Calculated properties

DFT-r2SCAN gives an ordered alloy with Si on 1 of 16 Ge sites in Ge (germanium) [Fd-3m, no. 227] (neutral Ge15Si supercell, space group F-43m, (111)[11-2] shear, all other stress components relaxed) a bond length d of the most stretched Ge–Ge pair at a shear strain of 0% of 2.462 Å, a bond length d of the most stretched Ge–Ge pair at a shear strain of 1.4% of 2.466 Å, a bond length d of the most stretched Ge–Ge pair at a shear strain of 3.5% of 2.472 Å, a bond length d of the most stretched Ge–Ge pair at a shear strain of 7% of 2.482 Å, a bond length d of the most stretched Ge–Ge pair at a shear strain of 10.5% of 2.492 Å and a bond length d of the most stretched Ge–Ge pair at a shear strain of 14% of 2.503 Å.